Simulation summary

ordered K0.5Na0.5Ta0.5Nb0.5O3 [Pmmm, #47]; PBEsol (remark: doubtful: the cell and its end members may not have kept one structure); energy of mixing from KNaNb2O6 and KNaTa2O6 in the P4/mmm structure 0.312 meV/atom